orthorhombic CaAgP (space group Pnma), temperature: 600 K by r2SCAN meta-GGA → median phonon MFP for thermal transport 12 nm, median phonon group velocity (heat-carrying modes) 2.3 km/s, median phonon scattering time for heat-carrying modes 5.2 ps